DFT results

Crystal  Space group  System  Theory  Remark  Result
zinc-blende GaAs  F-43m  C on As's site next to Si on Ga's site, charge 0, C3v symmetry, local vibrational mode: the highest of 4, shared by the defect's C and Si  r2SCAN  -  Δω<sub>harm</sub> (²⁸Si→³⁰Si at defect Si) -3.7 cm^-1; Δω<sub>harm</sub> (¹²C→¹³C at defect C) -20.5 cm^-1
α-quartz germanium oxide  -  H<sub>i</sub>-F<sub>O</sub> complex, charge 0, C1 symmetry, local vibrational mode: the highest of 3, mainly a stretch of Ge-H  r2SCAN  -  harmonic frequency shift on replacing the defect's hydrogen with deuterium -675.8 cm^-1; ν(H)/ν(D) (harmonic, H → D at the defect) 1.405
zinc-blende InP  F-43m  B on In's site next to interstitial H, charge -1, C3v symmetry, local vibrational mode: the 4th highest of 7 found about its light atoms  r2SCAN  the defect has a further local mode, which wasn't calculated  harmonic frequency shift on replacing the defect's hydrogen with deuterium -10.3 cm^-1; ν(H)/ν(D) (harmonic, H → D at the defect) 1.026; harmonic vibrational frequency shift on substituting ¹⁰B for the defect's ¹¹B 13.4 cm^-1
wurtzite aluminium nitride  -  H<sub>i</sub>-Ge<sub>Al</sub> complex, charge 0, Cs symmetry, local vibrational mode: the 3rd highest of 3  r2SCAN  -  harmonic frequency shift on replacing the defect's hydrogen with deuterium -369.5 cm^-1; ν(H)/ν(D) (harmonic, H → D at the defect) 1.368
molybdenite (molybdenum(IV) sulfide)  No. 194  O<sub>S</sub>-O<sub>S</sub> complex, 2H polytype, at the measured lattice, charge 0, D3h symmetry, local vibrational mode: the highest of 4, shared by the defect's O and O  r2SCAN  -  harmonic isotopic frequency shift on replacing ¹⁶O with ¹⁸O at both O sites of the defect -37.2 cm^-1
polar orthorhombic hafnium dioxide  No. 29  Sr<sub>Hf</sub>-N<sub>O</sub> complex, charge +1, at a 3-fold site of O, C1 symmetry, local vibrational mode: the only one  r2SCAN  its lab check passed, but had no case like this; the structure may be metastable in r2SCAN  isotopic shift in harmonic frequency on replacing the defect's ¹⁴N with ¹⁵N -20.6 cm^-1
alpha-gallium(III) nitride  -  N<sub>i</sub>-Al<sub>Ga</sub> complex, charge +3, C3v symmetry, local vibrational mode: the 4th highest of 6, shared by the defect's Al and N, in a phonon gap  r2SCAN  its lab check passed, but had no case like this  isotopic shift in harmonic frequency on replacing the defect's ¹⁴N with ¹⁵N -1.6 cm^-1
monoclinic gallia  -  S<sub>O</sub>-Be<sub>Ga</sub> complex, charge +1, at a 4-fold site of Ga and a 3-fold site of O, C1 symmetry, local vibrational mode: the only one  r2SCAN  its lab check passed, but had no case like this; may lie within the host's longitudinal optical band  harmonic wavenumber shift Δν for ¹⁸O-for-¹⁶O substitution at one oxygen atom 1.60 Å from the defect's beryllium -7.3 cm^-1
baddeleyite (zirconium oxide)  -  O<sub>i</sub>-O<sub>i</sub> complex, charge +1, at a 3-fold site of O, C1 symmetry, local vibrational mode: the highest of 2, mainly a stretch of O-O  r2SCAN  its lab check passed, but had no case like this  harmonic isotopic frequency shift on replacing ¹⁶O with ¹⁸O at both O sites of the defect -23.5 cm^-1; harmonic ¹⁶O → ¹⁸O isotope shift for an O atom 1.39 Å from the defect O atom -30.2 cm^-1
zircon (ZrSiO<sub>4</sub>)  -  H<sub>i</sub> defect, charge +1, C1 symmetry, local vibrational mode: the 4th highest of 4, mostly of atoms other than the defect's H, in a phonon gap  r2SCAN  its lab check passed, but had no case like this  harmonic frequency shift on replacing the defect's hydrogen with deuterium -8.9 cm^-1; ν(H)/ν(D) (harmonic, H → D at the defect) 1.012
HfSiO4  I41/amd  B on Si's site next to La on Hf's site, charge 0, Cs symmetry, local vibrational mode: the 3rd highest of 3, in a phonon gap  r2SCAN  its lab check passed, but had no case like this  harmonic vibrational frequency shift on substituting ¹⁰B for the defect's ¹¹B 6.7 cm^-1